AMSET without the carriers' screening of phonons (r²SCAN's bands fitted to HSE06's, with spin-orbit coupling) run on CaPb₄Se₅ (space group #129) finished: μh (AMSET, 600 K) = 66 cm²/(V s), (S²σ)_max for hole doping (AMSET, T = 600 K) = 9.4 μW/(cm K²), Seebeck coefficient calculated with AMSET at 600 K and a hole concentration of 10¹⁹ cm⁻³ = 270 uV/K, dimensionless figure of merit at 600 K, optimized over hole concentration, for an assumed phonon thermal conductivity = 0.44, hole mobility μh at 600 K along the second-highest-mobility axis (AMSET) = 99 cm²/(V s), hole POP scattering rate at 600 K (undoped crystal) = 124.0 per ps
r2SCAN run on MgCuSn(1 1 0) (space group #216) finished: surface energy γ = 1.00 J/m²
r²SCAN+rVV10 run on BiAs (space group #160) finished: average volume per atom = 27.9 Å^3/atom
r²SCAN+U run on CoTiTa₂O₈ (space group #65) finished: enthalpy of formation = -2.90 eV per atom
r2SCAN run on Mg₅Sc₂O₈(0 0 1) (space group #139) finished: surface energy γ = 0.88 J/m²
PBE0 run on BaSiO2(CN2) (space group Cm) finished: theoretical band gap Eg = 6.16 eV
r2SCAN run on CaPtBi (space group #216) finished: theoretical band gap Eg = 0.00 eV
r2SCAN run on Al₁₅Si₃P₁₁ (space group #25) finished: enthalpy of formation = -0.49 eV per atom
r2SCAN run on FeCo₂ (space group #164) finished: density = 8.63 g/cm^3, energy relative to the most stable decomposition products = 166 meV/atom, cohesive energy = 4.67 eV per atom, total DOS at the Fermi energy = 0.69 per eV per atom
linear response in r²SCAN run on Sc4InSe6 (space group Cmcm) finished: λ = 0.27
r2SCAN run on Sr3HgHf2Zr2O12 (space group R-3) finished: optical dielectric constant calculated with r2SCAN = 4.63
r2SCAN run on LaCrOS₂(1 0 0) (space group #62) finished: surface energy γ = 0.88 J/m²
HSE06 run on HgIn₂SnP₄ (space group #121) finished: theoretical band gap Eg = 0.86 eV
r2SCAN run on La₄MgAl₂SiO₁₂ (space group #148) finished: ε∞ = 4.39, lowest optical phonon frequency at Γ = 38 1/cm, frequency of the highest optical mode at the Γ point (LO–TO splitting included) = 772 1/cm, average polar-mode frequency ⟨ω⟩ = 178 1/cm
r²SCAN with the coupling to phonons run on TiNb₃V₇Mo (space group #160), spin-orbit: if heavy finished: γ (r2SCAN, with SOC correction if any) = 91.59 mJ/(mol K²)
MPB, on r²SCAN with the gap of HSE06 run on MgZnP₂S₆ (space group #163) finished: minimum wavelength for anomalous GVD in a waveguide = 607 nm
r2SCAN run on NiSi3P4 (space group Pmc21) finished: enthalpy of formation = -0.29 eV per atom
Eliashberg theory (on r²SCAN's linear response, with PBEsol's spin-orbit correction) run on TiTa₃ (space group #223), spin-orbit: if heavy finished: ξ_clean = 42 nm, r2SCAN Fermi-surface spread of the superconducting gap Δk, including any spin-orbit correction = 42 %, product λ⟨ω²⟩ of EPC constant and mean square phonon frequency in r2SCAN, with any SOC correction = 166 meV²
r2SCAN run on LiFe₃AlSi₃N₈ (space group #81) (remark: the magnetic order is undecided) finished: magnetization M = 0.25 μB per atom
r2SCAN run on Ba₃SrGa₄Al₂O₁₂Te (space group #8) finished: density = 4.18 g/cm^3, energy relative to the most stable decomposition products = 28 meV/atom, cohesive energy = 5.40 eV per atom
r²SCAN+U run on Ni₂PtO₄ (space group #65), temperature: 300 finished: four-phonon scattering fraction for heat-carrying modes at 300 K from the Boltzmann transport equation with r2SCAN+U = 6.5 %, MFP above which phonons contribute half of κL at 300 K from the Boltzmann transport equation with r²SCAN+U = 62.2 nm
r²SCAN, from the optical spectrum run on Rb₂K₄O (space group #139) finished: ωp,intra = 2.63 eV
r2SCAN run on CoBO₃(0 1 0) (space group #40) finished: surface energy γ = 0.87 J/m²
PBE0 run on CsTaO₃ (space group #57) finished: theoretical band gap Eg = 6.55 eV